According to PBEsol, Co1 Fe2 Ni1 (space group P4/mmm) has a magnetic moment of 1.93 μB per atom.